Simulation summary

DD-PBE0 on HSE06 geometries gives Zn on Si's site next to interstitial Cr in diamond cubic Si in Fd-3m (charge 0, spin 2, about Cs symmetry, nucleus: Si with 4 Si at 2.33 to 2.41 Å and 1 Cr at 2.55 Å, 2.55 Å from the atom with the most spin) (remark: the isotropic part lacks core polarization) a Si-29 contact hyperfine constant of 8.96 MHz and an anisotropic part b of the silicon-29 hyperfine interaction (where A∥ = a + 2b) of 0.83 MHz.
r²SCAN ΔSCF on r²SCAN+rVV10 geometries predicts that a surface W atom (bonded to 10 W, and to C of the adsorbate; 0.1 Å above the adsorbate-free surface's top heavy atom; one of 2 alike) beside intact adsorbed CoCp(CO)2 on bare W(110) (coverage 0.88 per nm²) (remark: its lab check passed, but had no case like this; at best metastable, as a reacted form is lower) has a W 4f7/2 binding energy (referenced to the Fermi level, calibrated to one measured line) of 31.37 eV, a W 4f7/2 CLS relative to the substrate component of -0.02 eV, a W 4f7/2 initial-state shift vs. the substrate line of 0.13 eV and a final-state (screening) contribution to the W 4f7/2 binding energy shift from the substrate line of -0.15 eV.
r²SCAN predicts that a free-standing [001] nanowire (d = 0.49 nm) of tetragonal tantalum silicide (Ta2Si) in I4/mcm (Ta4Si2 per period, 6 atoms in total) (remark: magnetic here, unlike the bulk, perhaps spuriously; another spin state competes) has a maximum atomic magnetic moment of 0.00 μ_B.
PBEsol ΔSCF on r²SCAN geometries predicts that the Be_B–V_N complex in hexagonal BN (at the measured lattice, charge +2, atom: Be with 3 N at 1.56 to 1.89 Å, part of the defect) (remark: such values missed their lab check, which had only other elements) has a Be 1s binding energy minus that of beryllium substituting for boron in charge state -1 of 5.00 eV.
LAK on r²SCAN geometries predicts that an O atom (neighbours Ga at 1.87 Å (which has 4 O), Ga at 1.90 Å (4 O), Ga at 2.03 Å (3 O); 2.57 Å from the defect) at an O vacancy holding one H (charge -1; as H on metal; the missing O was bonded to 1 In and 2 Ga; nearest metals In at 1.9 Å, Ga at 2.0 Å, Ga at 2.8 Å, Ga at 3.5 Å and Ga at 3.6 Å) in amorphous In-Ga-O with In:Ga = 1:5 (remark: such values missed their lab check; a learned potential made the glass; it may ionize in a larger cell; metals trap two of the electrons, and in HSE06 such forms are almost never as stable as charge +1) has a nuclear quadrupole coupling constant C_Q of ¹⁷O of 4.65 MHz and an asymmetry parameter of the nuclear quadrupole interaction of 0.46.
rev-vdW-DF2 gives the band of the Si-O stretch of O bonded to Hf and Si (mixed with the Hf-O stretch of O bonded to Hf and Si; the higher in wavenumber of 2 such; one mode per cell) at the reacting site after the step Hf-O-H* + SiMe3(NMe2) → Hf-O-SiMe3* + HNMe2 (earlier: HfCl4 binds at O-H and loses Cl as HCl, then H2O replaces the grafted group's Cl with OH, releasing HCl (three times)) on Q³ α-cristobalite SiO2(101) surface (4.9 SiOH nm⁻²) (1.6 nm² surface cell) (remark: not checked against measurements; another conformer than in r2SCAN+rVV10; the product may have lower forms) an IR intensity per cell with the field normal to the surface of 120 km/mol.
r²SCAN predicts that Sb solute atom at the Σ3 (111) symmetric tilt grain boundary about [1-10] in fcc Cu (Cu substitutional site, 2.1 Å off the boundary plane, 1 solute/0.66 nm²) (remark: this method missed its lab check) has a segregation energy relative to a substitutional site in bulk Cu (negative = favorable segregation) of 0.02 eV.
optB88-vdW//rev-vdW-DF2 predicts that layer of Ru adatoms on the (110) surface of RuAl with mixed Al-Ru termination (supercell area of 1.01 nm²) (remark: not checked against measurements; lies above a mixture of thinner and denser layers in rev-vdW-DF2) has a mean formation energy per adsorbate at 3.9 per nm², against Ru(s) of 1.05 eV, a mean formation energy per adsorbate at 9.9 per nm², against Ru(s) of 0.71 eV, a mean formation energy per adsorbate at 11.8 per nm², against Ru(s) of 0.63 eV and a mean formation energy per adsorbate at 13.8 per nm², against Ru(s) of 0.56 eV.
r²SCAN gives an O atom (bonded to 3 In and 1 Zn; 2.86 Å from the defect) at an O vacancy (charge 0; the missing O was bonded to 4 In; nearest metals In at 1.9 Å, In at 2.2 Å, In at 2.3 Å, In at 2.7 Å and In at 3.9 Å) in In-Ga-Zn oxide (amorphous, 4:1:1 metal atomic ratio) (remark: not checked against measurements; a learned potential made the glass; with the core hole its sign may differ) an initial-state O 1s binding energy relative to the average for oxygen in the defect-free film of 0.06 eV and a defect-induced initial-state shift in the O 1s binding energy of the same atom of 0.27 eV.
r²SCAN gives F-43m BP with [Be_B] = 1.3×10²¹ cm⁻³ (3.12% of B sites) (periodic dopants in charge state q = 0, undoped lattice parameters from r2SCAN, w/o SOC) (remark: the same calculation in HSE06 missed its lab check) a rigid-band optical mass of the undoped host at the same hole density of 0.416 mₑ and a bare plasma energy for the same number of holes in the rigid bands of the undoped host of 2.11 eV.
HISS gives an O vacancy near the interface of Al2O3 on cation-terminated In0.5Ga0.5As(001) (5.8 Å into the amorphous Al2O3 from interface 1, the upper cation-terminated (001) face of In0.5Ga0.5As against Al2O3, total charge 0, reaction: the O vacancy + H2 → 2 H on its cations) (remark: one path at one site in one model; not checked against measurements) a forward activation energy of 0.16 eV, a reverse activation energy of 2.21 eV and a ΔE = E_final − E_initial of -2.06 eV.
HSE06 predicts that a Si monovacancy near the interface between SiO2 and Si(111) (1.9 Å into the Si from interface 1, Si coordination 4) (remark: one site in one model; a nearby site is lower; a lower state of another sort isn't counted; the carrier is trapped on other atoms nearby; this method missed its lab check) has a Hubbard U of the defect level, U_eff, with q = -1 as the middle charge state of -0.08 eV.
ωB97X-D3(BJ) gives gaseous Si(OCH3)2(OH)2 a μ_tot of 0.19 D.
LAK ΔSCF on r²SCAN geometries predicts that an O atom (neighbours Ga at 1.85 Å (which has 4 O), Ga at 1.91 Å (5 O), Ga at 2.00 Å (4 O); 2.62 Å from the defect) at interstitial H (charge -1; as H on metal; nearest metals Ga at 1.6 Å, Ga at 2.5 Å, Ga at 2.9 Å, Ga at 3.0 Å and Ga at 3.2 Å) in amorphous Ga-Zn-O with Ga:Zn = 2:1 (remark: not checked against measurements; a learned potential made the glass; usually not the lowest form at this charge; without the cell's charged background, about 0.2 eV higher per unit of positive charge) has an O 1s chemical shift in binding energy, referenced to the average of all O sites in the defect-free film of -0.01 eV.
HISS gives an O vacancy in amorphous In-Ga-Sn-Zn oxide (In:Ga:Sn:Zn = 2:1:1:2) (remark: a learned potential made the glass; not checked against measurements) a σ of the lowest one-hop vacancy barrier over sites, charge +2 of 0.33 eV.
HSE06 ΔSCF on r²SCAN+rVV10 geometries gives a surface Ga atom (bonded to 3 N, and to O of the adsorbate; 0.1 Å below the adsorbate-free surface's top heavy atom) beside intact adsorbed H2O2 on clean GaN(10-10) (1.01 nm⁻² coverage) (remark: its lab check passed, but had no case like this; at best metastable, as a reacted form is lower) a Ga 2p3/2 CLS relative to the substrate component of 0.53 eV.
HSE06 predicts that the Co_Al defect in aluminum nitride (AlN) (charge +1, spin 5/2, about C3v symmetry, nucleus: N with 4 Al at 1.88 to 1.91 Å, 3.08 Å from the atom with the most spin) has an a_iso(¹⁴N) of -0.36 MHz, a ¹⁴N anisotropic hyperfine constant b (A∥ = a + 2b) of 0.14 MHz, a ¹⁴N quadrupole coupling constant e²qQ/h of 0.00 MHz, a Voronoi spin population of the atom of 0.003 electrons, a l = 0 projected spin population in the atom's PAW sphere of -0.001 electrons and a p-projected spin magnetization within the atom's PAW sphere of 0.003 electrons.
HSE06 gives the Mo_i defect in 4H-SiC (4H polytype, charge +3, spin 3/2, about C3v symmetry, nucleus: Mo with 6 C at 2.11 to 2.32 Å and 6 Si at 2.27 to 2.56 Å, part of the defect and with the most spin) (remark: transition-metal guests' couplings missed their lab check; the ground state is unsure; the orbital term is left out, and may be large) a ⁹⁵Mo principal hyperfine coupling constant of smallest magnitude of 46.5 MHz, a ⁹⁵Mo principal hyperfine coupling constant of intermediate magnitude of 51.8 MHz, a largest-magnitude principal component of the molybdenum-95 hyperfine interaction of 51.8 MHz and a core spin-polarisation contribution to A_iso(⁹⁵Mo) of 10.3 MHz.
rev-vdW-DF2 gives the band of the symmetric C-H stretch of CH2 bonded to two C (one mode per cell) at the reacting site after the step O-H* + Si(nPr)Cl3 → O-Si(nPr)Cl2* + HCl on hydroxylated α-Al2O3(0001) surface with 15.3 bridging OH groups per nm² (1.4 nm² surface cell) (remark: such values missed their lab check in r2SCAN+rVV10; the product may have lower forms) a band position (harmonic approximation) of 2944 cm-1.
r²SCAN+rVV10//rev-vdW-DF2 gives CH2CH2OH on acac-precovered Rh(111) (1.9 acac/nm²) (1.57 nm² cell, acac: acetylacetonate) (remark: the same calculation in rev-vdW-DF2 missed its lab check on clean surfaces; the slab's lower magnetic state isn't used) a formation energy referenced to gas-phase CH4, H2O and H2 of 1.17 eV.
PBEsol on rescaled r²SCAN geometries gives brittle cleavage parallel to the (100) crystallographic plane of tetragonal tantalum phosphide (TaP) in I41md (NbAs-type structure, a cut that shares one atomic plane's atoms between the two sides, with Ta and P outermost on both sides) (remark: not checked against measurements; may be of another magnetic state; the clean faces are a reconstruction, which may need heat to form) a Griffith work of fracture after relaxation in a 1×1 in-plane cell (both fracture surfaces together) of 5.43 J m⁻².
r²SCAN predicts that an O atom (bonded to 2 In and 2 Zn; to 2 In and 1 Zn without the defect; 3.36 Å from the defect) at interstitial H (charge -1; as a hydroxyl; nearest metals In at 2.7 Å, Zn at 2.7 Å, Zn at 2.7 Å, Ga at 2.9 Å and Zn at 3.0 Å) in In-Ga-Zn oxide (amorphous, 2:1:2 metal atomic ratio) (remark: such values missed their lab check; a learned potential made the glass; metals trap two of the electrons, and in HSE06 such forms are almost never as stable as charge +1; includes a lasting rearrangement of the glass) has a nuclear quadrupole coupling constant C_Q of ¹⁷O of 2.90 MHz and an asymmetry parameter of the nuclear quadrupole interaction of 0.13.
r²SCAN+rVV10 predicts that perovskite (SrHfO3)_8 containing 1 substitutional Cd at Sr positions (SG P-4m2, σ_ij = 0) (remark: not checked against measurements) has a fractional contribution of oxygen to the valence band edge of 0.95, a fraction of Cd character at the bottom of the conduction band of 0.43, a fraction of O character at the bottom of the conduction band of 0.33, a fraction of Hf character at the bottom of the conduction band of 0.16 and a fraction of Sr character at the bottom of the conduction band of 0.08.
HSE06 on r²SCAN geometries gives a Ga atom (neighbours O at 1.80, 1.90 and 1.98 Å; nearest metal In at 2.99 Å; 1.69 Å from the defect) with the most spin in its sphere at an O vacancy with one H 3.4 Å away (charge 0; as H on metal; the missing O was bonded to 3 In and 1 Zn; the metals nearest to the vacant site are Ga at 1.7 Å, In at 1.8 Å, In at 2.3 Å, Zn at 2.9 Å and In at 3.6 Å) in In-Ga-Zn oxide (amorphous, 2:1:1 metal atomic ratio) (remark: not checked against measurements; a learned potential made the glass; this method's Ga and In couplings were 30 to 70% too small in two measured radicals; the isotropic part lacks core polarization; this form is never the stable one in HSE06) a ⁶⁹Ga isotropic HFC constant of 2378 MHz, a principal value of A(⁶⁹Ga) with the smallest magnitude of 2308 MHz, an intermediate-magnitude ⁶⁹Ga A-tensor principal component of 2311 MHz and a ⁶⁹Ga hyperfine coupling A_zz (largest-magnitude principal value) of 2515 MHz.
r²SCAN gives an O atom (bonded to 4 In at 2.06 to 2.30 Å) in amorphous In-Zn-O with In:Zn = 2:1 (pristine structure from quench run 7) (remark: such values missed their lab check; a learned potential made the glass) a nuclear quadrupole coupling constant C_Q of ¹⁷O of 1.84 MHz and an asymmetry parameter of the nuclear quadrupole interaction of 0.87.
harmonic transition-state theory on rev-vdW-DF2 predicts that the reaction Co(Me-amd)2* → Co(CH3NC(CH2)NCH3)(Me-amd)* + H* on Si-terminated CoSi2(111) precovered with 2.7 N(CH3)2 per nm² (1.49 nm² cell, Me-amd: N,N'-dimethylacetamidinate) (remark: this method missed its lab check on clean surfaces' barriers; an adsorbed state may be short-lived; may be too fast, as any rise to the separated fragments isn't counted) has a log10(k_1/s⁻¹), forward step, T = 200 °C of 6.8, a log10(k_1/s⁻¹), forward step, T = 300 °C of 7.9 and a log10(k_1/s⁻¹), forward step, T = 400 °C of 8.6.
binary-encounter-Bethe (BEB) theory on G0W0 levels//ωB97X-D3(BJ) gives gaseous ZnHEt (name: ethylhydridozinc) (remark: not checked against measurements) a total electron ionization cross section at 70 eV of 9.65 Å², a total electron ionization cross section at 100 eV of 9.51 Å², a total electron ionization cross section at 200 eV of 7.90 Å², a total electron ionization cross section at 500 eV of 4.98 Å² and a total electron ionization cross section at 1000 eV of 3.16 Å².
CCSD(T)//ωB97X-D3(BJ) predicts that the gas-phase dissociative electron attachment e⁻ + MgCp2 → MgCp⁻ + Cp (remark: not checked against measurements) has a thermochemical reaction threshold ΔE(0 K) of 2.58 eV.
PBEsol predicts that the band of the Hf-O stretch of O bonded to two Ga and Hf (mixed with the Ga-O stretch of O bonded to two Ga and Hf; skeletal bend at Ga bonded to five O; one mode per cell) at the reacting site after the step HfCl4 → HfCl3* + Cl* on Ga2O3(010) (β phase, clean surface) (1.4 nm² surface cell) (remark: such values missed their lab check in r2SCAN+rVV10; other bonds also changed, which the equation doesn't show; the product may have lower forms) has a band position (harmonic approximation) of 641 cm-1.
harmonic transition-state theory on RPBE//rev-vdW-DF2 gives SiH3N(CH3)2* dissociation to N(CH3)2* and SiH3* on Si-precovered, Si-terminated NbSi2(10-12) (13.7 added atoms/nm²) (supercell area of 1.53 nm²) (remark: the layer has a lower arrangement that the search missed; the surface itself rearranges) a common logarithm of the reaction probability per molecule striking the surface from the gas at 300 °C of -11.4.
DD-PBE0 on r²SCAN geometries gives tungsten interstitial in amorphous GeS2 (charge state q = 0, arithmetic mean over cells) (remark: not checked against measurements; a learned potential made the glass; a saddle is unconfirmed; the guest binds to a flaw of the glass in some cells; a lower path may be missing) a migration barrier over 10 Å from the lowest-energy site of 4.95 eV.
a mean-field microkinetic model on r²SCAN+rVV10//rev-vdW-DF2 (worse than guessing on published processes) gives thermal ALD of MoSi2 from Mo(N(CH3)2)4 followed by Si2H6 on the Si-terminated t-MoSi2(112) surface (doses: 10 Pa for 2 s then 100 Pa for 10 s, with 5 s purges) (remark: this model missed its lab check; growth from the precursor alone may be false; the model has no sink for the precursor's carbon, so any that stays limits growth; saturation is unsure, as dense layers rebuild the surface; unlimited, CVD-like growth from an endless supply of gas, with solid Si3N4 favoured) a net Mo growth per cycle at 300 °C of 13 atoms/nm² and a net Si growth per cycle at 300 °C of 25 atoms/nm².